Computed values

1. NiCoIn (P6_3/mmc): PET-OMat-S (machine-learned potential) wavenumber of the lowest-lying optical phonon at the Brillouin zone centre (negative if imaginary) -78.73 cm⁻¹
2. NiCu2 (I4/mmm), +1.6% biaxial strain in the (001) plane, other dimensions held: MEAM (force field) wavenumber of the lowest-lying optical phonon at the Brillouin zone centre (negative if imaginary) 134.7 cm⁻¹
3. zinc-blende SiGe, +3.38% shear strain between [110] and [001]: PET-OMat-S (machine-learned potential) wavenumber of the lowest-lying optical phonon at the Brillouin zone centre (negative if imaginary) 393.8 cm⁻¹
4. BaSrHfPbO6 (P4_2/mmc): MACE-MPA-0 (machine-learned potential) wavenumber of the lowest-lying optical phonon at the Brillouin zone centre (negative if imaginary) -158.8 cm⁻¹
5. AlF3 (Pm-3m): DFT (PBE) wavenumber of the lowest-lying optical phonon at the Brillouin zone centre (negative if imaginary) 221.3 cm⁻¹
6. WO3 (Cmcm), -3% uniaxial strain along [100]: DFT (PBE) (remark: doubtful) wavenumber of the lowest-lying optical phonon at the Brillouin zone centre (negative if imaginary) -66.42 cm⁻¹
7. InGa5As6 (R3): SevenNet-0 (machine-learned potential) wavenumber of the lowest-lying optical phonon at the Brillouin zone centre (negative if imaginary) 59.12 cm⁻¹
8. MoSn2 (P6_222): PET-MAD-S 1.6 (machine-learned potential) wavenumber of the lowest-lying optical phonon at the Brillouin zone centre (negative if imaginary) 82.94 cm⁻¹